Computed values

[PET-OMAD-S (machine-learned potential)] Ca3Ni2Sn4 [#12], Ga-on-Sn substitution (Ga_Sn) (9-fold site), on 1 of 16 sublattice sites: ΔE_sub = 0.22 eV
[PBEsol] NiAs-type PtSn, Cr-on-Sn substitution (Cr_Sn), on 1 of 16 sublattice sites: ΔE_sub = 2.05 eV
[vdW-DF3-opt2] HfNb2C2 [#12], Zr-on-Hf substitution (Zr_Hf), on 1 of 7 sublattice sites (remark: doubtful: it includes the strain energy of another functional's geometry): ΔE_sub = 0.03 eV
[PBEsol] hexagonal CrSi2, Pd-on-Si substitution (Pd_Si), on 1 of 18 sublattice sites: ΔE_sub = 1.39 eV
[r²SCAN+rVV10] ZrTi2NiSi4 [Pm], W substituting for Zr, 1 in 4: ΔE_sub = 1.76 eV
[r²SCAN+rVV10] thortveitite-type Sc2Ge2O7, Ni-on-Ge substitution (Ni_Ge), on 1 of 8 sublattice sites: ΔE_sub = 5.04 eV
[MACE-MPA-0+D3(BJ) (machine-learned potential)] KCdCO3F [#188], N-on-O substitution (N_O), on 1 of 18 sublattice sites: ΔE_sub = 4.31 eV
[r2SCAN] In4HgTe3 [#13], Bi-on-Te substitution (Bi_Te) (site 2 of 3), on 1 of 12 sublattice sites: ΔE_sub = 0.88 eV